Computed values

interstitial Sb in amorphous TaC, seeded in the largest open-volume sites and relaxed, site-averaged / r2SCAN (remark: a learned potential made the glass) / net atomic charge of Sb from Bader analysis, saddle point of the easiest hop -0.05 e / Bader volume of Sb at the saddle point of the lowest-barrier hop 22.6 Å³ / magnetic moment of Sb at the saddle point of the lowest-barrier hop 0 μB / distance from Sb to its nearest atom at the easiest hop's saddle 2.31 Å
interstitial Sb in amorphous Ta40W35Si25, seeded in the largest open-volume sites and relaxed, site-averaged / r2SCAN (remark: a learned potential made the glass) / Bader partial charge of antimony at rest, not at the saddle point -0.66 e / V_B(Sb), relaxed site 21.0 Å³ / magnetic moment of Sb at rest 0 μB / nearest-neighbor distance of Sb in the relaxed structure 2.62 Å
W2C (P-31m), Sb at the W position / r2SCAN / net Bader charge of antimony 0.58 e / atomic magnetic moment of antimony 0 μB / Ω_rel 6.1 Å³ / d_min(Sb-C) 2.26 Å / d_min(Sb-W) 2.84 Å
Mo2N (I41/amd), Sb interstitial migration / r2SCAN / net Bader charge of the Sb atom in the transition state -0.17 e / magnetic moment of Sb at the transition state 0 μB / V_rel (saddle point) 31.0 Å³ / nearest antimony-molybdenum distance at the transition state 2.43 Å / nearest antimony-nitrogen distance at the transition state 2.58 Å
V2N (P-31m), Sb on N's site, the lowest of the inequivalent sites / r2SCAN / net Bader charge of antimony -1.22 e / atomic magnetic moment of antimony 0 μB / Ω_rel 19.5 Å³ / d_min(Sb-V) 2.35 Å
amorphous Ni55W45 with one Ni atom replaced by Sb, site average / r2SCAN (remark: a learned potential made the glass) / Q_B(Sb) -0.08 e / atomic volume of Sb from Bader analysis 16.9 Å³ / local moment on the Sb atom 0 μB / nearest-neighbour distance from Sb 2.42 Å
Sb on Ru's site in amorphous Ru70Ta30, mean over sites / r2SCAN (remark: a learned potential made the glass) / Q_B(Sb) 0.00 e / atomic volume of Sb from Bader analysis 17.4 Å³ / local moment on the Sb atom 0 μB / nearest-neighbour distance from Sb 2.57 Å
Pd2Si (P-62m), Sb at the Si position, lowest-energy inequivalent site / r2SCAN / net Bader charge of antimony 0.56 e / atomic magnetic moment of antimony 0 μB / Ω_rel 10.5 Å³ / d_min(Sb-Pd) 2.55 Å
NiAl (Pm-3m), Sb migration by the vacancy mechanism, on Al's site, paired with a vacancy of Al / r2SCAN / net Bader charge of the Sb atom in the transition state -0.08 e / magnetic moment of Sb at the transition state 0 μB / V_rel (saddle point) 7.5 Å³ / nearest antimony-nickel distance at the transition state 2.51 Å / nearest antimony-aluminum distance at the transition state 2.90 Å